Formula; Symmetry; Case; Theory; Remark; Result
YSc2AlN4; C2, #5; under biaxial strain of +1.5% in the (100) plane, other dimensions fixed; GGA-PBEsol; doubtful: the gap is so narrow that the bands may be inverted; directional harmonic mean hole mass ⟨1/mh*⟩⁻¹ 0.329 m0
Cu2AlGaO4; Imm2; +1% biaxial strain in the (001) plane, other dimensions held; GGA-PBEsol; doubtful; directional harmonic mean hole mass ⟨1/mh*⟩⁻¹ 5.842 m0
CaZrO3; Cm, #8; (010) in-plane biaxial strain of -1.6%; GGA-PBE; doubtful; directional harmonic mean hole mass ⟨1/mh*⟩⁻¹ 2.872 m0
rosiaite-type SrSb2O6; -; ε = -3% along [0001], all other strain components zero; GGA-PBEsol; -; "directional harmonic mean hole mass ⟨1/mh*⟩⁻¹ 3.342 m0; total energy per atom referenced to zero strain 4.866 meV/atom; σ (uniaxial, tension positive) -3.254 GPa"
Nowotny–Juza LiZnP; -; ε = +2.25% along [110], all other strain components zero; GGA-PBE; -; "directional harmonic mean hole mass ⟨1/mh*⟩⁻¹ 0.218 m0; total energy per atom referenced to zero strain 2.979 meV/atom; σ (uniaxial, tension positive) 2.812 GPa"
WMoO6; -; sheet, uniaxially strained in-plane by -1%, normal to a shortest lattice vector; GGA-PBEsol; -; directional harmonic mean hole mass ⟨1/mh*⟩⁻¹ 1.205 m0
YSc2InN4; I-4m2; -; GGA-PBE; doubtful; directional harmonic mean hole mass ⟨1/mh*⟩⁻¹ 0.406 m0
KTaO3; R-3, #148; -; GGA-PBE; -; directional harmonic mean hole mass ⟨1/mh*⟩⁻¹ 2.312 m0
Sr2AlTaO6; P4/mmm, #123; (001) in-plane biaxial strain of -2%; GGA-PBEsol; doubtful; directional harmonic mean hole mass ⟨1/mh*⟩⁻¹ 1.186 m0
Ga2Al2P3Sb; Pm; -; DFT-LDA; -; "directional harmonic mean hole mass ⟨1/mh*⟩⁻¹ 0.302 m0; Hill-averaged shear modulus GH 46.48 GPa; VRH Young's modulus 116.6 GPa; νH 0.254; empirically estimated Vickers hardness 7.018 GPa"
W4SSe7; P3m1; +0.8% biaxial strain in the (0001) plane; GFN1-xTB (tight binding); -; "directional harmonic mean hole mass ⟨1/mh*⟩⁻¹ 0.815 m0; total energy per atom referenced to zero strain 1.462 meV/atom; mean in-plane normal stress in the tension-positive convention 1.579 GPa"
SnGa4Se7; Pc, #7; uniaxial strain ∥ [001]: +1%; GGA-PBEsol; -; "directional harmonic mean hole mass ⟨1/mh*⟩⁻¹ 1.361 m0; total energy per atom referenced to zero strain 0.316 meV/atom; σ (uniaxial, tension positive) 0.454 GPa"